DFT results

Calculations on the (10-11) F6NiSn surface (space group #148) (top layer a half-occupied layer of Ni, then F, from the bulk band edges) with DFT-HSE06 yield an electron affinity of 4.63 eV. With DFT-r2SCAN, we obtain for the (1 1 2) Sn3Sr5 surface (space group #140) (top layer 2 Sr, then Sr) a work function of 2.20 eV. Calculations on a random alloy of Cu2Cd0.25Mn0.75GeS4 (space group Pmn21) with DFT-r2SCAN yield an energy of formation of -0.57 eV per atom. With DFT-r2SCAN, we obtain for the (1 1 0) BS3Sc4 surface (space group #65) (top layer a half-occupied layer of S, then 2 Sc) a surface energy of 1.43 J/m². Calculations on the (0001) FeS6Ti3 surface (space group #163) (top layer a half-occupied layer of Ti, then 3 S) with DFT-r2SCAN yield a tensile surface stress averaged over directions of -0.2 N/m. Calculations on Cu migration by the interstitial mechanism in GaSb (zinc-blende, charge +1) with DFT-r2SCAN yield a migration barrier (in all three dimensions) of 0.22 eV. With DFT-HSE06, we obtain for interstitial Cl in anatase (titanium(IV) oxide) a transition level above valence band (+3/+1) of 1.91 eV, a transition level below conduction band (+3/+1) of 1.76 eV, a transition level above valence band (+1/-1) of 2.41 eV and a transition level below conduction band (+1/-1) of 1.25 eV. With r²SCAN+rVV10 with HSE06 band edges, we obtain for S on F's site in Sn3F8 (space group P21/c) (site 4e at 0.31 0.04 0.14) an emission width at 300 K (electron capture at charge 0) of 0.66 eV.